Calculated properties

B2CSe (R3m), sheet, 2 layers / LDA / calculated bandgap: 0.38 eV
Hf3TaSe7Te (P3m1), neutral selenium vacancy defect (Vac_Se) (site 1 of 7), 36-atom cell, from the pure elements / SevenNet-l3i5 (machine-learned potential) (remark: doubtful: it includes the strain energy of another functional's geometry) / defect formation enthalpy ΔHf: 2.83 eV